DFT results

[HSE] In2GaBP4 (space group Pmm2): excess enthalpy over a mechanical mixture of Pmm2 Ga3BP4 and Pmm2 In3BP4 = 35.86 meV per atom